clean Ru(0001), reaction C2H5S* + H2 → C2H6S + H* at a full inhibitor layer of diethyl sulfide (bound by Et2S → C2H5S* + C2H5*; 2.5 per nm²), 1.57 nm² cell by rev-vdW-DF2//r2SCAN+rVV10 (remark: r2SCAN+rVV10 missed its lab check on layers' densities and losses; the reference surface relaxed to a lower form) => ΔE_TS (vs. separated reactants) 0.88 eV, E(adsorbed products) − E(separated reactants) 0.78 eV, reaction energy between isolated reactants and isolated products 1.59 eV, reaction energy for desorption of the gaseous product 0.81 eV
amorphous HfO₂ surface bearing 6.7 OH groups per nm², reaction O-H* + Hf(NMe2)4 → O-Hf(NMe2)3* + HNMe2 (Hf(NMe2)4 = tetrakis(dimethylamido)hafnium) at a full inhibitor layer of octylphosphonic acid (bound by OctPO3H2 + OH* → PC8H17O3* + H* + H2O; 5.0 per nm²), less one molecule per cell,, 1.19 nm² cell by optB88-vdW//r2SCAN+rVV10 (remark: not checked against measurements; from a constrained structure, not a true saddle; one patch of a glass that a learned potential made; the reference layer relaxed to a lower form) => ΔE_TS (vs. separated reactants) 4.69 eV, activation barrier relative to the adsorbed state 5.75 eV, change in transition-state energy due to the inhibitor (inhibited − uninhibited, most favorable site on each) 6.71 eV
clean W(110), reaction [C3H5O]* + Hf(NMe2)4 → NMe2* + [C3H5O]Hf(NMe2)3* (Hf(NMe2)4 = tetrakis(dimethylamido)hafnium) at a full inhibitor layer of acetone (bound by acetone → C3H5O* + ½ H2; 4.7 per nm²), less one molecule per cell,, 1.48 nm² cell by r2SCAN+rVV10 (remark: not checked against measurements; an unconfirmed saddle) => ΔE_TS (vs. separated reactants) 0.90 eV, activation barrier relative to the adsorbed state 1.85 eV
bare TiN(100), reaction Mo(CO)6 → Mo(CO)5* + CO* at a full inhibitor layer of pyrrole (bound by pyrrole → C4H4N* + ½ H2; 3.9 per nm²), 1.78 nm² cell by r2SCAN+rVV10 (remark: not checked against measurements; from a constrained structure, not a true saddle; the inhibitors move aside, over an unknown barrier) => ΔE_TS (vs. separated reactants) 1.63 eV, activation barrier relative to the adsorbed state 2.30 eV, change in transition-state energy due to the inhibitor (inhibited − uninhibited, most favorable site on each) 2.71 eV